DFT results

rutile TiO2 with 1 Sc for Ti and 1 F for O in 16 formula units, lowest arrangement found, stress-free, space group Cm, the ideal rutile cell's axes a ≤ b; LDA (remark: the same calculation in PBEsol on the r2SCAN+rVV10 structure missed its lab check); electronic dielectric constant along a 6.97; ε_∞ along b 6.97; optical-frequency dielectric constant for E ∥ c 8.31
anatase-phase TiO2/GeO2 superlattice with (001) interfaces, 1/1 cation-layer repeat, stress σ = 0, SG I-4m2, ideal anatase axes, a ≤ b; GGA-PBEsol (remark: the same calculation in PBEsol on the r2SCAN+rVV10 structure missed its lab check); electronic dielectric constant along a 5.30; ε_∞ along b 5.30; optical-frequency dielectric constant for E ∥ c 5.37
(001)-oriented TiO2/ZrO2 superlattice in the rutile structure, 2 and 1 cation planes in turn, stress-free, space group Cmcm, the ideal rutile cell's axes a ≤ b; LDA (remark: the same calculation in PBEsol on the r2SCAN+rVV10 structure missed its lab check; the rutile cell can't hold a distortion that may lower it); electronic dielectric constant along a 6.56; ε_∞ along b 6.56; optical-frequency dielectric constant for E ∥ c 7.46
SrZrO3 in its perovskite form, pseudomorphic (001) layer, equibiaxial strain -1%, crystal symmetry P21/m, pseudocubic axis convention a ≤ b; PBEsol on r2SCAN+rVV10 geometries (remark: this method missed its lab check); electronic dielectric constant along a 4.67; ε_∞ along b 4.65; optical-frequency dielectric constant for E ∥ c 4.68
rutile TiO2 with 1 Al for Ti and 1 F for O in 8 formula units, lowest arrangement found, (110) film at +2% biaxial strain, space group P1, the ideal rutile cell's axes a ≤ b; GGA-PBEsol (remark: the same calculation in PBEsol on the r2SCAN+rVV10 structure missed its lab check); electronic dielectric constant along a 6.13; ε_∞ along b 6.14; optical-frequency dielectric constant for E ∥ c 7.05
perovskite cell of 8 CaTiO3 units with 3 of its titanium atoms replaced by zirconium, single SQS, zero stress, space group P1, pseudocubic axes with a ≤ b ≤ c; PBEsol on r2SCAN+rVV10 geometries (remark: this method missed its lab check); electronic dielectric constant along a 5.40; ε_∞ along b 5.44; optical-frequency dielectric constant for E ∥ c 5.42
anatase-phase TiO2 with 2 Al substituted for Ti and 1 O atom removed in a cell of 8 formula units, one quasirandom arrangement, vanishing stress tensor, sp. gr. P-1, ideal anatase crystal axes labeled so that a ≤ b; PBEsol on r2SCAN+rVV10 geometries (remark: this method missed its lab check; the anatase cell is partly reconstructed); electronic dielectric constant along a 5.52; ε_∞ along b 5.54; optical-frequency dielectric constant for E ∥ c 5.57
perovskite-type CaTiO3 with 2 Ta on the Ti sublattice and 1 vacancy on the Ca sublattice per 8 formula units, lowest-energy config. found, stress = 0, SG P1, pseudocubic a ≤ b ≤ c; LDA (remark: the same calculation in PBEsol on the r2SCAN+rVV10 structure missed its lab check); electronic dielectric constant along a 5.97; ε_∞ along b 5.88; optical-frequency dielectric constant for E ∥ c 5.88
anatase-phase TiO2 with 2 Bi substituted for Ti and 1 O atom removed in a cell of 16 formula units, most stable configuration found, cell and ions fully relaxed, P-1 symmetry, ideal anatase axes (a ≤ b); PBEsol on r2SCAN+rVV10 geometries (remark: this method missed its lab check; the anatase cell is partly reconstructed); electronic dielectric constant along a 6.35; ε_∞ along b 6.61; optical-frequency dielectric constant for E ∥ c 6.09
rutile TiO2 with 2 La_Ti and 2 Li_i per 8-f.u. cell, lowest arrangement found, stress-free, space group Ima2, the ideal rutile cell's axes a ≤ b; PBEsol on r2SCAN+rVV10 geometries (remark: this method missed its lab check); electronic dielectric constant along a 5.18; ε_∞ along b 5.18; optical-frequency dielectric constant for E ∥ c 5.31
perovskite CaHfO3, (001) film at +3% biaxial strain, space group P21/m, pseudocubic axes a ≤ b; LDA (remark: the same calculation in PBEsol on the r2SCAN+rVV10 structure missed its lab check); electronic dielectric constant along a 4.50; ε_∞ along b 4.45; optical-frequency dielectric constant for E ∥ c 4.44
RP-phase Sr2TiO4, (001) film, -1% epitaxial strain, I4/mmm phase, ideal RP cell axes, a ≤ b; LDA (remark: the same calculation in PBEsol on the r2SCAN+rVV10 structure missed its lab check); electronic dielectric constant along a 5.18; ε_∞ along b 5.18; optical-frequency dielectric constant for E ∥ c 4.83
rutile TiO2 supercell (8 formula units) with 1 Si substituting for Ti, (001)-oriented film under 0% epitaxial strain, C2/m symmetry, axes of the ideal rutile cell, a ≤ b; GGA-PBEsol (remark: the same calculation in PBEsol on the r2SCAN+rVV10 structure missed its lab check); electronic dielectric constant along a 6.61; ε_∞ along b 6.61; optical-frequency dielectric constant for E ∥ c 7.98
rutile TiO2 with 1 Al_Ti and 1 Li_i per 8-f.u. cell, lowest in energy of the arrangements tried, relaxed to σ_ij = 0, P1 space group, indexed on the ideal rutile cell with a ≤ b; GGA-PBEsol (remark: the same calculation in PBEsol on the r2SCAN+rVV10 structure missed its lab check); electronic dielectric constant along a 6.14; ε_∞ along b 6.26; optical-frequency dielectric constant for E ∥ c 7.42
TiO2 in the rutile structure, commensurately strained (111) film on RhO2, C2/m structure, indexed on the ideal rutile cell with a ≤ b; GGA-PBEsol (remark: the same calculation in PBEsol on the r2SCAN+rVV10 structure missed its lab check; its symmetry isn't settled); electronic dielectric constant along a 7.21; ε_∞ along b 7.21; optical-frequency dielectric constant for E ∥ c 8.53
La/Al co-doped SrTiO3 perovskite (1 La replacing Sr and 1 Al replacing Ti per 4 f.u.), lowest-energy arrangement identified, (001) epitaxial film, biaxial misfit strain 0%, P1, a_pc ≤ b_pc; PBEsol on r2SCAN+rVV10 geometries (remark: this method missed its lab check; for one orientation of the dopants); electronic dielectric constant along a 5.65; ε_∞ along b 5.77; optical-frequency dielectric constant for E ∥ c 5.74
TiO2 in the rutile structure, (111)-oriented film under -1% epitaxial strain, C2/m symmetry, axes of the ideal rutile cell, a ≤ b; PBEsol on r2SCAN+rVV10 geometries (remark: this method missed its lab check); electronic dielectric constant along a 7.46; ε_∞ along b 7.46; optical-frequency dielectric constant for E ∥ c 8.78
Zn/La co-doped SrTiO3 perovskite (1 Zn replacing Ti and 2 La replacing Sr per 4 f.u.), lowest-energy config. found, stress = 0, SG P1, pseudocubic a ≤ b ≤ c; LDA (remark: the same calculation in PBEsol on the r2SCAN+rVV10 structure missed its lab check); electronic dielectric constant along a 5.90; ε_∞ along b 5.81; optical-frequency dielectric constant for E ∥ c 5.75
perovskite SrHfO3, (001) film at 0% biaxial strain, space group Pnma, pseudocubic axes a ≤ b; LDA (remark: the same calculation in PBEsol on the r2SCAN+rVV10 structure missed its lab check); electronic dielectric constant along a 4.47; ε_∞ along b 4.44; optical-frequency dielectric constant for E ∥ c 4.47
Y/Al co-doped CaTiO3 perovskite (4 Y replacing Ca and 4 Al replacing Ti per 8 f.u.), single SQS, zero stress, space group P1, pseudocubic axes with a ≤ b ≤ c; PBEsol on r2SCAN+rVV10 geometries (remark: this method missed its lab check); electronic dielectric constant along a 5.05; ε_∞ along b 5.08; optical-frequency dielectric constant for E ∥ c 5.03
rutile-phase TiO2 containing 4 Al and 4 Ta in place of Ti atoms per 8 formula units, most favorable arrangement found, cell and ions relaxed, space group P-421m, axes referred to ideal rutile, a ≤ b; GGA-PBEsol (remark: the same calculation in PBEsol on the r2SCAN+rVV10 structure missed its lab check); electronic dielectric constant along a 4.67; ε_∞ along b 4.67; optical-frequency dielectric constant for E ∥ c 4.88
RP-phase Sr4Ti3O10, (001) film at -0.5% biaxial strain, space group Cmce, the ideal Ruddlesden-Popper cell's axes a ≤ b; LDA (remark: the same calculation in PBEsol on the r2SCAN+rVV10 structure missed its lab check); electronic dielectric constant along a 5.78; ε_∞ along b 5.78; optical-frequency dielectric constant for E ∥ c 5.52
periodic (110) heterostructure of alternating B1-phase MgO and BeO layers, P21/m phase, stress-free 2/1 cation-layer sequence, a ≤ b along the pseudocubic axes; LDA (remark: the same calculation in PBEsol on the r2SCAN+rVV10 structure missed its lab check); electronic dielectric constant along a 3.10; ε_∞ along b 3.10; optical-frequency dielectric constant for E ∥ c 3.11
rutile TiO2 with 2 Y_Ti and 2 Li_i per 8-f.u. cell, lowest arrangement found, stress-free, space group Ima2, the ideal rutile cell's axes a ≤ b; GGA-PBEsol (remark: the same calculation in PBEsol on the r2SCAN+rVV10 structure missed its lab check); electronic dielectric constant along a 5.34; ε_∞ along b 5.34; optical-frequency dielectric constant for E ∥ c 5.78
aluminum- and tantalum-doped TiO2 anatase (1 Al and 1 Ta in place of titanium in 16 formula units), lowest-energy config. found, stress = 0, s.g. Pmm2, ideal-anatase axes a ≤ b; LDA (remark: the same calculation in PBEsol on the r2SCAN+rVV10 structure missed its lab check); electronic dielectric constant along a 6.52; ε_∞ along b 6.52; optical-frequency dielectric constant for E ∥ c 5.96
rutile-phase TiO2 containing 1 Al and 1 Ta in place of Ti atoms per 8 formula units, lowest-energy configuration found, (001) film under +2% biaxial strain, space group Cm, ideal rutile axes with a ≤ b; GGA-PBEsol (remark: the same calculation in PBEsol on the r2SCAN+rVV10 structure missed its lab check); electronic dielectric constant along a 6.10; ε_∞ along b 6.10; optical-frequency dielectric constant for E ∥ c 7.38
perovskite cell of 4 SrTiO3 units with 1 of its strontium atoms replaced by barium, (001) film clamped to the lattice of SrVO3, space group Cmm2, pseudocubic axes a ≤ b; PBEsol on r2SCAN+rVV10 geometries (remark: this method missed its lab check; for one orientation of the dopants); electronic dielectric constant along a 6.20; ε_∞ along b 6.15; optical-frequency dielectric constant for E ∥ c 5.39
RP-phase Sr3Ti2O7, (001) film at -3% biaxial strain, space group Ccce, the ideal Ruddlesden-Popper cell's axes a ≤ b; GGA-PBEsol (remark: the same calculation in PBEsol on the r2SCAN+rVV10 structure missed its lab check); electronic dielectric constant along a 5.62; ε_∞ along b 5.62; optical-frequency dielectric constant for E ∥ c 5.20
TiO2 in the rutile structure, (110) film strained 25% of the way to the lattice of SnO2, space group Imma, the ideal rutile cell's axes a ≤ b; PBEsol on r2SCAN+rVV10 geometries (remark: this method missed its lab check; its symmetry isn't settled); electronic dielectric constant along a 7.26; ε_∞ along b 7.26; optical-frequency dielectric constant for E ∥ c 8.70
rock-salt MgO with 2 Be for Mg in 16 formula units, one quasi-random cell, (111) film clamped to the lattice of NbN, space group P1, pseudocubic axes a ≤ b ≤ c; PBEsol on r2SCAN+rVV10 geometries (remark: this method missed its lab check); electronic dielectric constant along a 3.25; ε_∞ along b 3.26; optical-frequency dielectric constant for E ∥ c 3.28
anatase TiO2 supercell of 8 formula units with 2 Ti replaced by Ca and 2 O vacancies, most stable configuration found, cell and ions fully relaxed, P-1 symmetry, ideal anatase axes (a ≤ b); PBEsol on r2SCAN+rVV10 geometries (remark: this method missed its lab check; the anatase cell is probably only metastable; the anatase cell is partly reconstructed); electronic dielectric constant along a 4.46; ε_∞ along b 4.21; optical-frequency dielectric constant for E ∥ c 4.60
anatase TiO2 with 1 Mg for Ti and 2 interstitial H in 16 formula units, lowest arrangement found, stress-free, space group P1, the ideal anatase cell's axes a ≤ b; GGA-PBEsol (remark: the same calculation in PBEsol on the r2SCAN+rVV10 structure missed its lab check); electronic dielectric constant along a 6.47; ε_∞ along b 6.49; optical-frequency dielectric constant for E ∥ c 5.84